DFT-r2SCAN run on orthorhombic La4InSn3 intermetallic (Pmm2) finished: elastic constant (C44) = 25.8 GPa, elastic constant (C55) = 17.4 GPa, elastic constant (C66) = 59.7 GPa
r2SCAN+rVV10 run on monoclinic K2Cd(SeCN)4·2H2O (C2/c) finished: elastic constant (C46) = -1.9 GPa
DFT-r2SCAN run on orthorhombic scandium(III) phosphate (Cmcm) finished: elastic constant (C11) = 279 GPa, elastic constant (C12) = 69.9 GPa, elastic constant (C13) = 82.4 GPa, elastic constant (C22) = 138 GPa, elastic constant (C23) = 47.2 GPa, elastic constant (C33) = 162 GPa
DFT-r2SCAN run on orthorhombic Ba8IrPdPt2 intermetallic (Cmmm) finished: elastic constant (C44) = 10.6 GPa, elastic constant (C55) = 11.4 GPa, elastic constant (C66) = 9.0 GPa
DFT-r2SCAN run on tetragonal Ti2TaMn3 intermetallic (P4/mmm) finished: elastic constant (C11) = 307 GPa, elastic constant (C12) = 54.4 GPa, elastic constant (C13) = 64.9 GPa, elastic constant (C33) = 261 GPa, elastic constant (C44) = 68.1 GPa, elastic constant (C66) = 66.6 GPa
DFT-r2SCAN run on SiC (P63mc) finished: elastic constant (C11) = 524 GPa, elastic constant (C12) = 110 GPa, elastic constant (C13) = 51.5 GPa, elastic constant (C33) = 575 GPa, elastic constant (C44) = 174 GPa
DFT-r2SCAN run on orthorhombic ScPtCu intermetallic (Cmcm) finished: elastic constant (C44) = 52.6 GPa, elastic constant (C55) = 54.0 GPa, elastic constant (C66) = 70.9 GPa
DFT-r2SCAN run on orthorhombic La2BiInO7 (lanthanum bismuth indium oxide) (Imma) finished: elastic constant (C11) = 248 GPa, elastic constant (C12) = 101 GPa, elastic constant (C13) = 104 GPa, elastic constant (C22) = 251 GPa, elastic constant (C23) = 107 GPa, elastic constant (C33) = 237 GPa
DFT-r2SCAN run on monoclinic BaGa2TeO6 (C2/c) finished: elastic constant (C46) = -4.7 GPa
DFT-r2SCAN run on inverse Heusler Fe2RhSi finished: elastic constant (C11) = 277 GPa, elastic constant (C12) = 197 GPa, elastic constant (C44) = 119 GPa
DFT-r2SCAN run on rhombohedral Sr2LaIrO6 (strontium lanthanum iridium oxide) (R-3) finished: elastic constant (C11) = 215 GPa, elastic constant (C12) = 112 GPa, elastic constant (C13) = 88.9 GPa, elastic constant (C33) = 171 GPa, elastic constant (C44) = 38.0 GPa, elastic constant (C14) = -23.8 GPa
DFT-r2SCAN run on Nb2FeRuSb2 (Pm) finished: elastic constant (C44) = 87.2 GPa, elastic constant (C55) = 86.7 GPa, elastic constant (C66) = 76.4 GPa, elastic constant (C15) = 10.6 GPa, elastic constant (C25) = -9.0 GPa, elastic constant (C35) = 0.5 GPa